DFT results

With rev-vdW-DF2, we obtain for MoF$_2$ on Mo(110) with 8.0 preadsorbed N atoms per nm² (surface cell area 1.12 nm²) (remark: the surface itself rearranges) a shortest bond from adsorbate Mo to surface Mo of 2.71 Å, a shortest bond from adsorbate F to surface Mo of 2.02 Å and a longest Mo-F bond length within the adsorbate of 2.21 Å.